First-principles data

monoclinic Pa2CaSe6 [C2/m, monoclinic]; HSE; calculated energy band gap: 2.33 eV
trigonal HfAl2Ba3O8 [P-3m1, trigonal]; HSE; calculated energy band gap: 5.51 eV
monoclinic AgTl2ICl6 [C2/m, monoclinic]; HSE; calculated energy band gap: 1.62 eV
rhombohedral Tl2SrSe2O8 [R-3m, rhombohedral]; HSE; calculated energy band gap: 5.11 eV